Compound	System	Functional	Remark	Infrared band strength per cell for out-of-plane polarisation [km/mol]
OH-terminated amorphous SiO2 (4.1 OH nm⁻²)	band of the antisymmetric deformation of CH3 bonded to N (4 modes per cell) at the reacting site before the step O-H* + O-SiMe2(NMe2)* → (O)2SiMe2* + HNMe2 (earlier: SiMe2(NMe2)2 binds at O-H and loses NMe2 as HNMe2), computational cell 1.5 nm² in area	r²SCAN+rVV10	not checked against measurements; one small patch, and a learned potential made the glass	7.3
bare Si(100), with buckled dimers (p(2×2))	band of the Hf-N stretch of N bonded to two C and Hf (mixed with the rock of CH3 bonded to C; skeletal bend at N bonded to two C and Hf; 2 modes per cell) at the reacting site after the step Hf(NEtMe)4 → Hf(NEtMe)3* + NEtMe*, 1.2 nm² cell	rev-vdW-DF2	not checked against measurements; the product may have lower forms	4.7